Computed values

Crystal	Space group	Case	Method	Remark	Result	lab value
Al₅GaInN₇	R3m	-	LDA	-	hole effective mass mh* harmonically averaged over directions 0.741 m0	-
B₄Mg	Pnma	+1.2% biaxial strain in the (100) plane	SCAN+rVV10	-	hole effective mass mh* harmonically averaged over directions 0.302 m0	-
As₂GaIn₂P	I4̄m2	-	r2SCAN	-	hole effective mass mh* harmonically averaged over directions 0.092 m0; polycrystalline shear modulus in the Voigt-Reuss-Hill approximation 35.84 GPa; Hill Young's modulus EH 90.88 GPa; stiffness matrix element C11 119.6 GPa; stiffness matrix element C12 25.92 GPa	-
Ge₂O₅Sc₂	P3̄m1	-	PBEsol	doubtful	hole effective mass mh* harmonically averaged over directions 0.990 m0	-
AgLaO₄Ti	P4/nmm	at 3 GPa	r2SCAN	-	hole effective mass mh* harmonically averaged over directions 1.305 m0	-
Na₂PSe₄Tl	I4̄2m	on the lattice of Na2TlPS4	PBEsol	-	hole effective mass mh* harmonically averaged over directions 0.517 m0	-
PbCd3S4	Pm	-	LAK	-	hole effective mass mh* harmonically averaged over directions 0.922 m0	-
AlO₄W	C2/m	+2.4% biaxial strain in the (001) plane	r2SCAN	doubtful	hole effective mass mh* harmonically averaged over directions 7.665 m0	-
HfLaNO₂	Pmma	-	PBEsol	-	hole effective mass mh* harmonically averaged over directions 0.580 m0	-
Cd2As2O7	P-1	on the lattice of Mg2As2O7	LDA	-	hole effective mass mh* harmonically averaged over directions 2.076 m0	-
Bi₂Se₃	P2₁/m	-	LDA	doubtful	hole effective mass mh* harmonically averaged over directions 0.697 m0	Bi2Se3 (R-3m): hole mass = 0.12 m_e
In₂O₄Pb	Fd3̄m	-	LDA	-	hole effective mass mh* harmonically averaged over directions 1.304 m0	-